Computed values

* CuO (space group P42/mmc), (101) surface, ending in O over 2 Cu: DFT-r2SCAN atom-projected moment m of the Cu atoms closest to the surface 0.49 Bohr magnetons
* wolframite-type NiMoO4 (space group P2/c), (001) surface, ending in O over O: r2SCAN+U atom-projected moment m of the Ni atoms closest to the surface 1.62 Bohr magnetons
* (100)-oriented CrV$_{2}$S$_{4}$ surface (space group C2/m, no. 12), terminated by a half layer of Cr, with S beneath: DFT-r2SCAN atom-projected moment m of the Cr atoms closest to the surface 3.03 Bohr magnetons, atom-projected moment m of the V atoms closest to the surface 1.67 Bohr magnetons
* Co(OH)$_{2}$ (cobalt hydroxide) (space group C2/m, no. 12), (001) surface, H-terminated, with O beneath: r2SCAN+U+rVV10 atom-projected moment m of the Co atoms closest to the surface 2.64 Bohr magnetons
* (010)-oriented LaMoO$_{4}$ surface (space group C2/c, no. 15), terminated by 2 O, with La beneath: r2SCAN+U atom-projected moment m of the Mo atoms closest to the surface 0.45 Bohr magnetons
* (001)-oriented perovskite yttrium orthoferrite surface, O-terminated, with 2 O and Y beneath: r2SCAN+U atom-projected moment m of the Fe atoms closest to the surface 3.78 Bohr magnetons
* (100)-oriented Eu$_{2}$Ge surface (space group Pnma, no. 62), Eu-terminated, with Eu beneath: DFT-r2SCAN atom-projected moment m of the Eu atoms closest to the surface 6.95 Bohr magnetons
* (101)-oriented C$_{3}$H$_{8}$Cl$_{5}$N$_{2}$NaO$_{2}$Os surface (space group P$\bar{1}$, no. 2), H-terminated, with O beneath: r2SCAN+rVV10 atom-projected moment m of the Os atoms closest to the surface 0.95 Bohr magnetons
* (121)-oriented C$_{4}$H$_{14}$MnN$_{8}$O$_{6}$ surface (space group P$\bar{1}$, no. 2), O-terminated, with H beneath: r2SCAN+rVV10 atom-projected moment m of the Mn atoms closest to the surface 4.09 Bohr magnetons
* (100)-oriented Np$_{2}$Se$_{5}$ surface (space group P4$_{2}$/nmc, no. 137), Se-terminated, with Np$_{2}$Se$_{3}$ beneath: DFT-r2SCAN atom-projected moment m of the Np atoms closest to the surface 3.33 Bohr magnetons
* (131)-oriented Mg$_{5}$CrS$_{6}$ surface (space group C2/m, no. 12), Mg$_{5}$CrS$_{6}$-terminated, with Mg$_{5}$CrS$_{6}$ beneath: DFT-r2SCAN atom-projected moment m of the Cr atoms closest to the surface 3.49 Bohr magnetons
* (0001)-oriented Co$_{2}$Ga$_{3}$ surface (space group P$\bar{3}$m1, no. 164), Ga-terminated, with Co beneath: DFT-r2SCAN atom-projected moment m of the Co atoms closest to the surface 0.23 Bohr magnetons
* Ba3YRu2O9 (space group P63/mmc), (0001) surface, ending in half a plane of Y over 3 O: DFT-r2SCAN atom-projected moment m of the Ru atoms closest to the surface 1.18 Bohr magnetons
* (001)-oriented Sr$_{2}$CoZnN surface (space group P4/mmm, no. 123), terminated by a half layer of CoZn, with Sr$_{2}$N beneath: DFT-r2SCAN atom-projected moment m of the Co atoms closest to the surface 1.54 Bohr magnetons
* (130)-oriented LaCo$_{5}$P$_{3}$ surface (space group Cmcm, no. 63), terminated by P (out of Co$_{2}$P), with a half layer of La, 2 Co, 2 Co (out of Co$_{2}$P) and 2 P beneath: DFT-r2SCAN atom-projected moment m of the Co atoms closest to the surface 1.13 Bohr magnetons
* (001)-oriented infinite-layer SrCuO$_{2}$ surface, terminated by a half layer of CuO$_{2}$, with Sr beneath: DFT-r2SCAN atom-projected moment m of the Cu atoms closest to the surface 0.43 Bohr magnetons
* layered perovskite Sr2MoO4 (space group I4/mmm), (001) surface, ending in O over Sr: DFT-r2SCAN atom-projected moment m of the Mo atoms closest to the surface 0.85 Bohr magnetons
* (100)-oriented Co$_{2}$Ni surface (space group Cmcm, no. 63), terminated by a half layer of Ni, with Co beneath: DFT-r2SCAN atom-projected moment m of the Ni atoms closest to the surface 0.84 Bohr magnetons, atom-projected moment m of the Co atoms closest to the surface 2.04 Bohr magnetons
* (001)-oriented Ag$_{2}$Cr$_{2}$GeS$_{6}$ surface (space group C2/m, no. 12), terminated by a half layer of Ag, with 3 S beneath: DFT-r2SCAN atom-projected moment m of the Cr atoms closest to the surface 2.69 Bohr magnetons
* BaCuO$_{2}$ (barium cuprate) (space group Cmcm, no. 63), (001) surface, BaCuO$_{2}$-terminated, with BaCuO$_{2}$, pattern: 1 of 2 that end so beneath: DFT-r2SCAN atom-projected moment m of the Cu atoms closest to the surface 0.37 Bohr magnetons
* Sr2IrO5 (space group Pnma), (100) surface, ending in SrO2 (out of SrIrO2) over O, Ir (out of SrIrO2) and O: DFT-r2SCAN atom-projected moment m of the Ir atoms closest to the surface 0.95 Bohr magnetons
* (001)-oriented LiEu$_{2}$IrO$_{6}$ surface (space group P2$_{1}$/c, no. 14), terminated by a half layer of Eu$_{2}$O$_{2}$, with 2 O, LiIr, 2 O, Eu$_{2}$O$_{2}$ and 2 O beneath: DFT-r2SCAN atom-projected moment m of the Eu atoms closest to the surface 6.22 Bohr magnetons, atom-projected moment m of the Ir atoms closest to the surface 0.98 Bohr magnetons
* (010)-oriented Sr$_{2}$Cr$_{3}$O$_{8}$ surface (space group P$\bar{1}$, no. 2), O-terminated, with O and Sr beneath: r2SCAN+U atom-projected moment m of the Cr atoms closest to the surface 1.54 Bohr magnetons
* (010)-oriented Rb$_{3}$Cu$_{2}$Cl$_{7}$ surface (space group Ccce, no. 68), Cl-terminated, with Rb beneath: r2SCAN+rVV10 atom-projected moment m of the Cu atoms closest to the surface 0.50 Bohr magnetons